DFT results

Calculations on Mg-Si co-doped h-BN-like AlN (8.33% Mg, 8.33% Si of cation sites), constrained to be planar (film constrained in plane to the (0001) net of the wurtzite phase, equibiaxial strain +3%, alloy modeled by one Al₄₀Mg₄Si₄N₄₈ SQS) with DFT (LDA) (remark: not checked against measurements) yield an energy referenced to the wurtzite film of 175.2 meV per formula unit.